Simulation summary

Formula  Space group  Case  Theory  Calculated lowest direct bandgap [eV]
PbAs2S4  Pnma  -  HSE  1.558
GaAlAsSb  Pmm2  -  mBJ  0.964
GeSiO4  P21  -3.6% biaxial strain in the (100) plane, other dimensions held  rVV10  3.666
ordered In0.75Al0.25P0.75As0.25  P3m1  uniaxial strain ∥ [0001]: +1.5%, transverse dimensions constant  HSE  1.234